Calculated properties

DFT (r2SCAN) gives Ti2SiSn (I-4m2) a lowest zone-centre optic mode frequency (negative when imaginary) of 128.1 cm⁻¹, a phonon resistivity ρph perpendicular to c at T = 300 K of 47.54 μΩ cm, a phonon-limited resistivity along the c axis at 300 K of 36.55 μΩ cm, a λ of 0.555 and an electron mean free path at 300 K of 3.457 nm.
HISS gives NbZrAs (I4/mmm) ((001) in-plane biaxial strain of -1.6%) a lowest zone-centre optic mode frequency (negative when imaginary) of 121.0 cm⁻¹.
DFT-PBEsol predicts that LaSc3 (P-6m2) has a lowest zone-centre optic mode frequency (negative when imaginary) of 55.52 cm⁻¹.
PET-OMAD-S (machine-learned potential) gives Ga5P4Sb (I-4m2) a lowest zone-centre optic mode frequency (negative when imaginary) of 54.00 cm⁻¹.